Calculated properties

With r2SCAN meta-GGA, we obtain for the neutral Ti_Mg defect (site 2 of 2) in Mg2TiGeO6 (R3) (supercell of 40 atoms) a cell spin magnetic moment of 2 μB and a maximum spin magnetic moment on a single atom of 0.667 μB.
Calculations on Cd2SnS3 (P-3m1) with WC yield a computed highest occupied to lowest unoccupied eigenvalue gap of 0.000 eV.
Calculations on Co2NiSi6 (I4/mmm) with PET-OMat-S (machine-learned potential) yield a V/N of 12.9 Å3/atom.
Calculations on a two-dimensional structure of Ta2Se3S with DFT (PBEsol) yield a ΔHf of -0.88 eV/atom.
With DFT (PBEsol), we obtain for Sc3AlGa2N6 (C2/m) an incompressibility of 189 GPa.
Calculations on a LiBGeO4(100) slab (I-4) (t_film = 9.0 Å) with HSE06 hybrid DFT yield an ionization potential (IP) of 8.42 eV.
With r2SCAN meta-GGA, we obtain for the Na_Li defect in LiAgCl2 (C2/m) (substituted fraction x = 1/8) (remark: doubtful: it includes the strain energy of another functional's geometry) a ΔE_sub of -0.07 eV.
Calculations on a HfO2(001) slab (Pbca) (t_film = 15.3 Å) with HSE06@PBE yield an ionization potential (IP) of 8.42 eV.